Crystal; Space group; Case; Functional; Remark; Solution energy of Cr under V-rich conditions, relative to bulk Cr [eV]; Solution energy of Cr under N-rich conditions, relative to bulk Cr [eV]
VN; P-6m2; Cr on V's site, rich limits set by the pure elements or spontaneous vacancies, ignoring other compounds; DFT-r2SCAN; not checked against measurements; 1.38; -1.33